the first transition structure in the reaction where HF cleaves the Si–N bond of Si(NHSiH3)(OH)2–NHSiH3 (a molecular model of silicon nitride) in water (3 further explicit waters, etchant at 1 mol/L, associative path; at this point: Si-F forms) was studied in ωB97M-V/SMD//B3LYP-D4, where its Si–N(leaving group) Wiberg bond index equals 0.82, its IAO partial charge of the central Si equals 1.86 e, its IAO charge q(N) of the leaving atom equals -1.19 e and its Wiberg index of the developing Si···F bond equals 0.14.

transition state 2 of the aqueous Si(NH2)3-NHSiH3 + HCl reaction (Si-N cleavage, silicon nitride cluster model) (3 further explicit waters, etchant at 1 mol/L, its parts already together, associative path; at this point: Si-N breaks) was studied in ωB97M-V/SMD//B3LYP-D4, where its Si–N(leaving group) Wiberg bond index equals 0.10, its IAO partial charge of the central Si equals 1.62 e and its IAO charge q(N) of the leaving atom equals -1.01 e.